With DFT-r2SCAN, we obtain for interstitial He (Heᵢ) in CoSi₂ [No. 225] (most favorable position, He surrounded by 8 Si and 6 Co atoms) a ħω_min of the three He normal modes (frozen host) of 87 meV, a He LVM energy (middle of 3 modes, fixed host) of 87 meV and a highest vibrational mode energy ħω of He (host atoms fixed) of 87 meV.